Simulation summary

Crystal & Space group & Theory & Remark & Result \\
\hline
Rb4H3Cl & Pm-3m, No. 221 & PET-OMAD-S (machine-learned potential) & - & shear modulus (VRH average) 8.72 GPa; E_Hill 21.03 GPa; highest Γ-point phonon frequency of the simulation cell 506.9 1/cm; ΔH_mix relative to RbCl (Fm-3m) and RbH (Fm-3m) 19.32 meV atom⁻¹; Hill-averaged Poisson ratio 0.206; vL (polycrystal) 2.999 km s⁻¹ \\
SrMgSb & I4/mmm, No. 139 & HSE06 & - & shear modulus (VRH average) 28.13 GPa; E_Hill 68.51 GPa; elastic stiffness c11 74.18 GPa; elastic stiffness c12 38.50 GPa; elastic stiffness c13 14.24 GPa; elastic stiffness c33 82.80 GPa \\
ordered Zn0.5Hg0.5S0.25Se0.25Te0.5 & Fmm2, No. 42 & Stillinger-Weber (force field) & - & shear modulus (VRH average) 21.33 GPa; E_Hill 57.42 GPa; highest Γ-point phonon frequency of the simulation cell 403.6 1/cm; ΔH_mix relative to Hg4SSeTe2 (I-42m) and Zn4SSeTe2 (I-42m) 6.001 meV atom⁻¹; Hill-averaged Poisson ratio 0.346; vL (polycrystal) 3.633 km s⁻¹ \\
ordered Zn0.75Hg0.25S0.75Se0.25 & Pm, No. 6 & SevenNet-l3i5 (machine-learned potential) & - & shear modulus (VRH average) 21.43 GPa; E_Hill 57.29 GPa; highest Γ-point phonon frequency of the simulation cell 282.1 1/cm; Hill-averaged Poisson ratio 0.337; vL (polycrystal) 4.075 km s⁻¹; polycrystalline transverse sound velocity 2.022 km s⁻¹ \\
NiNb2O6 & C2/m, No. 12 & CHGNet 0.3.0 (machine-learned potential) & - & shear modulus (VRH average) 28.04 GPa; E_Hill 76.17 GPa; Hill-averaged Poisson ratio 0.358; vL (polycrystal) 5.055 km s⁻¹; polycrystalline transverse sound velocity 2.376 km s⁻¹; Debye temperature from elastic constants 341.7 K \\
WTiGe2 & P-6m2, No. 187 & PET-OMAD-S (machine-learned potential) & - & shear modulus (VRH average) 64.30 GPa; E_Hill 170.2 GPa; elastic stiffness c11 183.2 GPa; elastic stiffness c12 122.8 GPa; elastic stiffness c13 156.2 GPa; elastic stiffness c33 272.8 GPa \\
Mn2CdGe & I4mm, No. 107 & PET-OMat-S (machine-learned potential) & - & shear modulus (VRH average) 34.10 GPa; E_Hill 79.19 GPa; elastic stiffness c11 105.2 GPa; elastic stiffness c12 -6.98 GPa; elastic stiffness c13 15.07 GPa; elastic stiffness c33 94.21 GPa \\
Ta2Zr2MoP5 & P-6m2, No. 187 & PET-OMat-S (machine-learned potential) & - & shear modulus (VRH average) 97.20 GPa; E_Hill 242.2 GPa; elastic stiffness c11 226.9 GPa; elastic stiffness c12 89.78 GPa; elastic stiffness c13 119.9 GPa; elastic stiffness c33 366.2 GPa \\
FeRuSi2 & P4/mmm, No. 123 & PET-OMAD-S (machine-learned potential) & - & shear modulus (VRH average) 114.1 GPa; E_Hill 296.1 GPa; highest Γ-point phonon frequency of the simulation cell 397.1 1/cm; ΔH_mix relative to FeSi (Pm-3m) and RuSi (Pm-3m) 54.91 meV atom⁻¹; Hill-averaged Poisson ratio 0.298; vL (polycrystal) 7.136 km s⁻¹ \\
Ni3AuSn2 & P6/mmm, No. 191 & SevenNet-l3i5 (machine-learned potential) & - & shear modulus (VRH average) 36.57 GPa; E_Hill 99.58 GPa; elastic stiffness c11 172.1 GPa; elastic stiffness c12 112.8 GPa; elastic stiffness c13 74.55 GPa; elastic stiffness c33 209.5 GPa \\
In5Ga2P3Sb4 & R3m, No. 160 & PET-MAD-S 1.6 (machine-learned potential) & - & shear modulus (VRH average) 23.55 GPa; E_Hill 61.05 GPa; elastic stiffness c11 78.93 GPa; elastic stiffness c12 32.53 GPa; elastic stiffness c13 31.54 GPa; elastic stiffness c33 102.9 GPa \\
CsPdH3 & P63/mmc, No. 194 & PBEsol & - & shear modulus (VRH average) 10.40 GPa; E_Hill 27.34 GPa; elastic stiffness c11 29.94 GPa; elastic stiffness c12 15.24 GPa; elastic stiffness c13 3.97 GPa; elastic stiffness c33 151.7 GPa \\
MgZn2Sc2O6 & R3m, No. 160 & SevenNet-l3i5 (machine-learned potential) & - & shear modulus (VRH average) 52.25 GPa; E_Hill 139.2 GPa; elastic stiffness c11 223.7 GPa; elastic stiffness c12 130.8 GPa; elastic stiffness c13 79.58 GPa; elastic stiffness c33 221.0 GPa \\
LiHfNO & Pmmn & MACE-MPA-0+D3(BJ) (machine-learned potential) & doubtful: the cell is unstable against strain in DFT & shear modulus (VRH average) 103.0 GPa; E_Hill 253.7 GPa; Hill-averaged Poisson ratio 0.231; vL (polycrystal) 5.867 km s⁻¹; polycrystalline transverse sound velocity 3.470 km s⁻¹; Debye temperature from elastic constants 523.5 K \\
Ba2CuZnGa2 & P-6m2, No. 187 & PET-OMAD-S (machine-learned potential) & - & shear modulus (VRH average) 13.08 GPa; E_Hill 35.26 GPa; elastic stiffness c11 62.07 GPa; elastic stiffness c12 37.51 GPa; elastic stiffness c13 26.18 GPa; elastic stiffness c33 50.09 GPa \\
In2SbAsS6 & Pmn21 & PET-OMAD-S (machine-learned potential) & - & shear modulus (VRH average) 13.86 GPa; E_Hill 35.14 GPa; Hill-averaged Poisson ratio 0.268; vL (polycrystal) 3.145 km s⁻¹; polycrystalline transverse sound velocity 1.771 km s⁻¹; Debye temperature from elastic constants 205.5 K \\
TaCo2Al & P4/mmm, No. 123 & PET-OMat-S (machine-learned potential) & - & shear modulus (VRH average) 80.90 GPa; E_Hill 212.6 GPa; elastic stiffness c11 276.5 GPa; elastic stiffness c12 136.3 GPa; elastic stiffness c13 152.3 GPa; elastic stiffness c33 281.1 GPa \\
chalcopyrite CuAlSe2 & I-42d & PBEsol & - & shear modulus (VRH average) 29.48 GPa; E_Hill 77.98 GPa; elastic stiffness c11 97.89 GPa; elastic stiffness c12 59.69 GPa; elastic stiffness c13 61.61 GPa; elastic stiffness c33 98.45 GPa \\
LiTaPtZn & F-43m, No. 216 & PET-OMat-S (machine-learned potential) & - & shear modulus (VRH average) 67.72 GPa; E_Hill 177.9 GPa; elastic stiffness c11 199.7 GPa; elastic stiffness c12 138.8 GPa; elastic stiffness c44 114.7 GPa; Hill-averaged Poisson ratio 0.314 \\
Rh3Cu & P4/mmm & MACE-MPA-0 (machine-learned potential) & - & shear modulus (VRH average) 101.4 GPa; E_Hill 263.0 GPa; elastic stiffness c11 388.4 GPa; elastic stiffness c12 114.2 GPa; elastic stiffness c13 171.6 GPa; elastic stiffness c33 263.8 GPa \\
VMoGe4 & Cmmm & SevenNet-0 (machine-learned potential) & - & shear modulus (VRH average) 45.76 GPa; E_Hill 124.4 GPa; Hill-averaged Poisson ratio 0.359; vL (polycrystal) 5.114 km s⁻¹; polycrystalline transverse sound velocity 2.399 km s⁻¹; Debye temperature from elastic constants 324.4 K \\
TiTa2B4 & Immm & PET-OMAD-S (machine-learned potential) & - & shear modulus (VRH average) 209.4 GPa; E_Hill 493.2 GPa; Hill-averaged Poisson ratio 0.178; vL (polycrystal) 7.040 km s⁻¹; polycrystalline transverse sound velocity 4.408 km s⁻¹; Debye temperature from elastic constants 671.5 K \\
MgAg2SnSe4 & P-42m & SevenNet-l3i5 (machine-learned potential) & - & shear modulus (VRH average) 12.44 GPa; E_Hill 34.11 GPa; elastic stiffness c11 53.90 GPa; elastic stiffness c12 39.92 GPa; elastic stiffness c13 38.23 GPa; elastic stiffness c33 56.12 GPa \\
AgGaTe2 & P-4m2, No. 115 & PET-OMAD-S (machine-learned potential) & - & shear modulus (VRH average) 17.33 GPa; E_Hill 46.30 GPa; elastic stiffness c11 72.77 GPa; elastic stiffness c12 27.34 GPa; elastic stiffness c13 40.14 GPa; elastic stiffness c33 61.47 GPa \\